Calculated properties

optB86b-vdW gives HfTe2 (P-3c1) a magnetization M of 0.00 Bohr magnetons per atom.
r²SCAN gives CuLaSi (I41md, No. 109) a magnetization M of 0.00 Bohr magnetons per atom.
r²SCAN gives C3Ni2Ti4 (P-3m1, No. 164) (remark: the magnetic order is undecided) a largest site-resolved magnetic moment of 0.39 μB, a magnetisation μ0M of 0.00 T, a magnitude of the spin polarization at the Fermi level of 0.00 % and a FM stabilisation energy against the most favourable competing order of 0.0 meV per magnetic atom.
r²SCAN predicts that a (1 0 0)-oriented BNZr4 surface (Cmmm, No. 65) has a surface energy γ of 1.91 J/m².